DFT results

clean Cu(111) surface, reaction RuCp2 → Ru(C5H5)* + C5H5* (RuCp2 = bis(cyclopentadienyl)ruthenium), slab cell with a surface area of 0.88 nm² by r2SCAN+rVV10 (remark: not checked against measurements) -> reaction energy from the separated reactants to the adsorbed products -0.65 eV
SiF₄_ads → SiF₃_ads + F_ads step on the Ru/Si-terminated surface of CsCl-type RuSi(110) by r2SCAN+rVV10//rev-vdW-DF2 (remark: not checked against measurements) -> reaction energy for separately adsorbed reactants and products -0.22 eV
Si₀.₅Ge₀.₅(100) (2×1) reconstruction with one Cl on each atom of the dimers, etch step (*Ge)GeCl3 → *GeCl + GeCl2(g) (GeCl2 leaving; once the site has reacted with 2 Cl2), initial bond lengths of one Ge at the site: Ge–Cl 2.17, 2.17 and 2.18 Å, Ge–Ge 2.57 Å, 1.22 nm² surface cell by HSE06-D3(BJ)//r2SCAN+rVV10 with a ωB97M-V cluster correction (remark: not checked against measurements; includes the strain of a crowded layer; one random arrangement of the alloy) -> reaction energy excluding product desorption -0.31 eV
*COOH → *CO₂ + *H on theta-CuAl₂(001) (Al-terminated) by optB88-vdW//rev-vdW-DF2 (remark: not checked against measurements) -> reaction energy for separately adsorbed reactants and products -0.82 eV
the reaction C2H2* + O* → CHC* + OH* on Mo(321) by optB88-vdW//rev-vdW-DF2 (remark: not checked against measurements) -> reaction energy for separately adsorbed reactants and products 0.50 eV
surface reaction SiCl(ads) + H(ads) → HCl(ads) + Si(ads) on Ni-terminated δ-Ni₂Si(100) (lattice parameters b < a < c) by optB88-vdW//rev-vdW-DF2 (remark: not checked against measurements; the surface itself rearranges) -> reaction energy for separately adsorbed reactants and products 0.86 eV
N(CH₃)₂* → CH₃NCH₂* + H* on Al/Rh-terminated RhAl(110) by r2SCAN+rVV10//rev-vdW-DF2 (remark: not checked against measurements) -> reaction energy for separately adsorbed reactants and products -0.07 eV
the reaction TaBr2* → TaBr* + Br* on N-terminated ε-TaN(10-11) by r2SCAN+rVV10//rev-vdW-DF2 (remark: this method puts whole depositions too far uphill) -> reaction energy for separately adsorbed reactants and products -0.39 eV